First-principles data

Task: estimate the PBEsol result for the (010) surface of ScGaN2 (Pmc21) (17.8 Å film).
Answer: specific surface energy 1.76 J m-2